DFT results

Task: estimate the DFT-PBEsol result for the (0001) surface of U2N3 in P-3m1 (5.7 Å film).
Answer: theoretical band gap 0.00 eV

Q: What does DFT (r2SCAN) give for the (11-20) surface of ZrNbAlC in P-6m2 (4.8 Å film)?
A: The theoretical band gap is 0.00 eV.